Compound; Symmetry; Case; Method; Remark; Result
beta-Ga2O3; C2/m, No. 12; gallium monovacancy (V_Ga), tetrahedral Ga site, charge -3, no free-carrier scattering, 1e20 defects/cm³, 300 K, relaxation-time approximation; HSE06 (partly with r²SCAN force constants) + T-matrix and Boltzmann transport; "the same calculation in r2SCAN missed its lab check on dopants that give free carriers; the defect's scattering is probably a little low; the change in the bonds probably reaches beyond the atoms calculated; a lower structure may have been missed; this charge state may not be the stable one"; "phonon frequency at 50% thermal conductivity accumulation 1.9 THz; mean free path below which phonons carry 50% of the heat 70 nm"
clean Cu(111); -; "(cyclopentadienyl)tris(dimethylamido)hafnium adsorbed on a full inhibitor layer of 2,2,6,6-tetramethyl-3,5-heptanedione (enol) (bound by Hthd → C11H19O2* + ½ H2; 1.3 per nm²), less one molecule per cell,, 1.48 nm² cell, gas at 10 Pa"; transition-state theory on optB88-vdW//r²SCAN+rVV10; "not checked against measurements; with estimated vibrations"; log10 of the equilibrium fractional coverage of the molecular (non-dissociated) precursor state at 250 °C, ignoring its reactions -1.0